{"compound": "reaction Pt(Cp)* → Pt* + (Cp)* on Si-terminated PtSi(011) (axes b < a < c)", "method": "optB88-vdW//rev-vdW-DF2", "remark": "this method puts whole depositions too far uphill", "reaction energy for separately adsorbed reactants and products [eV]": 0.40}
{"compound": "Al(CH3CH(CH2)CH3)F2* decomposition to Al(CH3CH(CH2)CH3)F* + F* over the Al/Ni-terminated (110) surface of NiAl", "method": "r2SCAN+rVV10//rev-vdW-DF2", "remark": "this method puts whole depositions too far uphill", "reaction energy for separately adsorbed reactants and products [eV]": 0.84}
{"compound": "scission of surface-bound CCCC into surface-bound CCC and a carbon adatom on Rh(211)", "method": "optB88-vdW//rev-vdW-DF2", "remark": "not checked against measurements", "reaction energy for separately adsorbed reactants and products [eV]": -0.30}
{"compound": "elementary step CH3C(C)O* + O* → CH2C(C)O* + OH* on Mo(321)", "method": "optB88-vdW//rev-vdW-DF2", "remark": "not checked against measurements", "reaction energy for separately adsorbed reactants and products [eV]": 0.64}
{"compound": "H atom transfer from adsorbed CH3C to the Si-terminated (112) surface of tetragonal MoSi2, leaving CH2C*", "method": "r2SCAN+rVV10//rev-vdW-DF2", "remark": "not checked against measurements; the surface itself rearranges", "reaction energy for separately adsorbed reactants and products [eV]": 0.08}
{"compound": "Al(CH3)3I* dissociation to Al(CH3)3* + I* at the (111) surface of copper", "method": "r2SCAN+rVV10//rev-vdW-DF2", "remark": "this method puts whole depositions too far uphill; an adsorbate has partly split", "reaction energy for separately adsorbed reactants and products [eV]": -0.44}
{"compound": "*PF3 → *PF2 + *F on the Al/Co-terminated CoAl(110) facet", "method": "RPBE//rev-vdW-DF2", "remark": "not checked against measurements", "reaction energy for separately adsorbed reactants and products [eV]": -0.26}
{"compound": "the reaction Al(CH3)2Cl2* → Al(CH3)2Cl* + Cl* on Al-terminated Al3Ti(110)", "method": "optB88-vdW//rev-vdW-DF2", "remark": "this method puts whole depositions too far uphill; an adsorbate has partly split", "reaction energy for separately adsorbed reactants and products [eV]": 0.26}
{"compound": "CH2NC(CH3)NC* dissociation to CHNC(CH3)NC* + H* at the (0001) surface of ruthenium", "method": "rev-vdW-DF2", "remark": "not checked against measurements", "reaction energy for separately adsorbed reactants and products [eV]": -0.36}
{"compound": "the reaction CH3CH* → CH3* + CH* on W(110)", "method": "r2SCAN+rVV10//rev-vdW-DF2", "remark": "not checked against measurements", "reaction energy for separately adsorbed reactants and products [eV]": -1.22}
{"compound": "vitreous Y2Si2O7", "system": "reaction Y-O + HF → Y-F + H-O of one molecule with one Y-O bond, min. found across such bonds", "method": "r2SCAN+rVV10", "remark": "this method missed its lab check on reaction energies; a learned potential made the glass; the search is unsure in glasses with a metal; the attacked bond doesn't fully break", "energy of the product minus that of the free molecule plus the empty glass [eV]": -2.31}
{"compound": "vitreous Si4O5N2", "system": "reaction Si-N + HF → Si-F + H-N of one molecule with one Si-N bond, at one Si–N–Si linkage of 142°, 1.62 Å breaking bond selected for a low-energy saddle point, target Si bonded to 3 N and 1 O, leaving N to 2 Si", "method": "PBE0-D3(BJ) on r2SCAN+rVV10 geometries", "remark": "the same calculation in r2SCAN+rVV10 missed its lab check on reaction energies; a learned potential made the glass; the attacked bond doesn't fully break", "energy of the product minus that of the free molecule plus the empty glass [eV]": -1.91}
{"compound": "Si(100) (2×1) reconstructed surface with every dimer atom capped by one H", "system": "reaction Si-H* + MoCl5 → Si-MoCl4* + HCl, supercell area of 1.18 nm²", "method": "rev-vdW-DF2//r2SCAN+rVV10", "remark": "not checked against measurements", "ΔEr for forming the adsorbed products from the non-interacting reactants [eV]": -0.42, "overall reaction energy, separated reactants to separated products [eV]": -0.27, "ΔE_des (gaseous product) [eV]": 0.15}
{"compound": "p-OSG (SiCOH) with 2 CH3 per 3 Si (cell composition Si27C18O45H54)", "system": "reaction Si-O + H2O → Si-OH + H-O of one molecule with one Si-O bond, for one representative 1.63 Å Si–O bond, attacked Si coordinated by 3 O and 1 C, leaving O by 2 Si, Si–O–Si angle 134°", "method": "r2SCAN+rVV10", "remark": "this method missed its lab check on reaction energies; the glass is a bond-switching model", "energy of the product minus that of the free molecule plus the empty glass [eV]": -0.15}
{"compound": "methylated amorphous SiO2 (a model of SiOCH), with 2.8 Si-CH3 and 1.4 OH per nm²", "system": "reaction Ru(cymene)(chd) → Ru(cymene)* + chd (Ru(cymene)(chd) = (1,3-cyclohexadiene)(p-cymene)ruthenium), 1.45 nm² cell", "method": "rev-vdW-DF2//r2SCAN+rVV10", "remark": "not checked against measurements; one patch of a glass that a learned potential made; the slab may have a lower form", "overall reaction energy, separated reactants to separated products [eV]": 3.07}
{"compound": "amorphous Si3N4, surface groups: 4.3 NH2/nm² + 4.3 NH/nm²", "system": "reaction N-H* + SiHCl3 → N-SiHCl2* + HCl, supercell area of 1.16 nm²", "method": "ωB97M-V//r2SCAN+rVV10 with a CCSD(T) cluster correction", "remark": "not checked against measurements; its edge-sharing tetrahedra may be unusually reactive; one patch of a glass that a learned potential made; the adsorbed by-product has given its proton to another atom; the slab has a lower form", "ΔEr for forming the adsorbed products from the non-interacting reactants [eV]": -0.92, "ΔE_des (gaseous product) [eV]": 0.69}
{"compound": "c-[CCCH2CH2CCHCH2CH]* + O* → c-[CCCH2CH2CCCH2CH]* + OH* on Ir(111)", "method": "rev-vdW-DF2", "remark": "not checked against measurements", "reaction energy for separately adsorbed reactants and products [eV]": 0.19}
{"compound": "dissociation of Ta(NH3)I* into Ta(NH2)I* and H* on N-terminated ε-TaN(10-11)", "method": "rev-vdW-DF2", "remark": "this method puts whole depositions too far uphill", "reaction energy for separately adsorbed reactants and products [eV]": -1.44}
{"compound": "elementary step CH3OH* → CH3O* + H* on β-Mo2N(001) (Mo/N termination)", "method": "RPBE//rev-vdW-DF2", "remark": "not checked against measurements", "reaction energy for separately adsorbed reactants and products [eV]": -0.58}
{"compound": "transformation of surface-bound Ti(NH2)I4 into surface-bound Ti(HI)(NH)I3 on the nitrogen/titanium-terminated (100) face of TiN", "method": "RPBE//rev-vdW-DF2", "remark": "this method puts whole depositions too far uphill", "reaction energy for separately adsorbed reactants and products [eV]": 0.91}
{"compound": "amorphous MoO3 surface bearing 4.1 OH groups per square nanometer, a model of the native oxide on Mo metal", "system": "reaction BuPO3H2 → O2P(OH)Bu* + H* (by O-H scission; BuPO3H2 = butylphosphonic acid), supercell area of 1.46 nm²", "method": "rev-vdW-DF2//r2SCAN+rVV10", "remark": "not checked against measurements; one patch of a glass that a learned potential made; the path is probably at a poor site", "ΔEr for forming the adsorbed products from the non-interacting reactants [eV]": -1.25}
{"compound": "SiFCH3(a) → CH3(a) + SiF(a) at the Si-terminated NbSi2(10-12) surface", "method": "rev-vdW-DF2", "remark": "not checked against measurements", "reaction energy for separately adsorbed reactants and products [eV]": -0.49}
{"compound": "elementary step CH2NH* + * → CH2* + NH* on Pt(111)", "method": "optB88-vdW//rev-vdW-DF2", "remark": "not checked against measurements", "reaction energy for separately adsorbed reactants and products [eV]": 0.11}
{"compound": "elementary step *HCO → *CO + *H on the Si/Ti-terminated (131) facet of TiSi2 (C54 structure, a < b < c)", "method": "RPBE//rev-vdW-DF2", "remark": "not checked against measurements", "reaction energy for separately adsorbed reactants and products [eV]": 0.28}